Task: estimate the r²SCAN+rVV10 result for antipolar o-ZrO2 (Pbca) with 18.8% Ho cation substitution compensated by 4.69% vacancies on the O sublattice (no applied stress, one SQS realization with cell contents Zr26Ho6O61) (remark: the antipolar phase is strongly distorted; a more distorted form of the stress-free antipolar phase is lower).
Answer: mean Ho charge state from Bader partitioning, positive for electron loss 2.21 e, mean Zr charge state from Bader partitioning, positive for electron loss 2.68 e and mean O charge state from Bader partitioning, positive for electron loss -1.36 e